We ran RPBE on P substituting for Ni at the Σ5 (310)[001] symmetric tilt grain boundary in CsCl-type NiAl (1.29 solute atoms per nm²) (remark: not checked against measurements) and found that its ΔE_seg, most stable site, referenced to the like site in bulk NiAl (negative for binding) is -1.79 eV.